Calculated properties

## Zr2PtCu (P4/mmm), (110) surface plane, 7.0 Å film
PBEsol results
density of states within about 0.2 eV of the Fermi level: 1.223 states/eV per atom

## ordered Mg0.5Cd0.5Te (R3m), (11-20) surface plane, 6.9 Å film
PBEsol results
calculated smallest direct gap: 1.882 eV

## WSiGe (Pmmn)
PET-OMat-S (machine-learned potential) results
bulk modulus: 186 GPa

## Mg4SeTe3 (Cm), (010) surface, 4.5 Å film
PBE results
ionization potential: 5.99 eV

## C15 CaAl2, Zn dopant on an Al site (Zn_Al), 1 in 16
PBE results
density of states within about 0.4 eV of the Fermi level: 0.526 states/eV per atom

## AlF3 (Pm-3m), neutral Al vacancy, 32-atom cell
PBE results
net spin moment of the cell: 3 μB
largest spin moment on one atom: 0.380 μB

## Li6ZnGa2 (C2/m)
PBEsol results
density: 2.615 g/cm³
mean distance to the nearest neighbour: 2.586 Å
lattice constant a: 7.864 Å
lattice constant b: 4.552 Å
lattice constant c: 9.174 Å
β of the conventional cell: 107.6 °

## TaWS3Se (P3m1), As dopant on a Se site (As_Se), 1 in 4
r2SCAN+D3(BJ) results
substitution energy: 1.65 eV